Simulation summary

| Formula | Space group | System | observed | Method | Remark | E_surf [J/m^2] |
|---|---|---|---|---|---|---|
| In₃Al₂GaP₃As₃ | Cm, #8 | (010) surface plane, film thickness 6.1 Å | - | DFT-LDA | doubtful: it includes the strain energy of another functional's geometry | 0.89 |
| SrAlGeH | P3m1, #156 | (112̄0) surface plane, film thickness 4.2 Å | - | GGA-PBE | doubtful: it includes the strain energy of another functional's geometry | 0.80 |
| Ag₃In | P6̄m2, #187 | (112̄0) surface plane, film thickness 6.1 Å | - | GGA-PBE | - | 0.57 |
| KAsF₆ (potassium hexafluoroarsenate(V)) | R3̄, #148 | (112̄0) surface plane, film thickness 11.1 Å | - | GGA-PBEsol | - | 0.06 |
| Cd2HgSTe2 | Imm2 | (010) surface, 6.7 Å film | - | r2SCAN+rVV10 | doubtful: it includes the strain energy of another functional's geometry | 0.38 |
| Ag | R-3m | (0001) surface, 21.3 Å film | Ag (Fm-3m): mean surface energy 1.14 J/m² (crystal-vapor) | r²SCAN | - | 0.90 |
| CuIn4 | Ccce | (110) surface, 11.0 Å film | - | PET-OMAD-S (machine-learned potential) | - | 0.62 |
| Tc | Fm-3m | (001) surface, 7.7 Å film | - | MACE-MPA-0 (machine-learned potential) | - | 2.58 |
| low cristobalite (silicon(IV) oxide) | - | (001) surface plane, film thickness 8.8 Å | SiO2 (phase not stated): mean surface energy 0.287 J/m² | DFT-LDA | doubtful: it includes the strain energy of another functional's geometry | 2.23 |
| hcp strontium | P6₃/mmc, #194 | (101̄0) surface plane, film thickness 7.2 Å | - | optB86b-vdW | doubtful: it includes the strain energy of another functional's geometry | 0.42 |
| B20 nickel monosilicide | P2₁3, #198 | (001) surface plane, film thickness 4.5 Å | - | GGA-PBE | doubtful: it includes the strain energy of another functional's geometry | 0.91 |
| VTiO₄ | Cmmm, #65 | (100) surface plane, film thickness 6.5 Å | - | GGA-PBE | - | 0.15 |
| Ni2Ge | P63/mmc | (11-20) surface, 4.0 Å film | - | GGA-PBEsol | - | 1.61 |
| VMoN₂ | P3̄m1, #164 | (101̄0) surface plane, film thickness 9.6 Å | - | r²SCAN | - | 2.24 |
| Cu₂GaAlO₄ | P3̄m1, #164 | (112̄0) surface plane, film thickness 4.4 Å | - | MACE-MPA-0 (machine-learned potential) | - | 1.14 |
| ordered CoGe₀.₅Si₀.₅ | P2₁, #4 | (001) surface plane, film thickness 9.1 Å | - | GGA-PBE | - | 1.82 |